| Compound | Symmetry | Functional | Result |
|---|---|---|---|
| CoNbO4 | C2/m | r²SCAN+rVV10 | lattice thermal conductivity along the most conductive direction at 300 K (BTE, r2SCAN) 31.90 W m⁻¹ K⁻¹; Δκ$_{L}$/κ$_{L}$ from natural to isotopically pure composition (r2SCAN+vdW, 300 K) 0.11 % |
| KWSbO$_{6}$ | Ima2 | DFT-r2SCAN | lattice thermal conductivity along the most conductive direction at 300 K (BTE, r2SCAN) 2.67 W m⁻¹ K⁻¹ |